Q: What does r2SCAN on HSE06 geometries give for Ti at the Sn position (TiSn) in rutile SnO2 (space group P4_2/mnm) (charge +1, spin 1/2, about C2v symmetry, nucleus: Sn with 6 O at 2.05 to 2.10 Å, 4.76 Å from the atom with the most spin) (remark: the isotropic part lacks core polarization)?
A: The isotropic ¹¹⁹Sn hyperfine coupling a is 18.6 MHz and the axial ¹¹⁹Sn hyperfine coupling b (A∥ = a + 2b) is 0.47 MHz.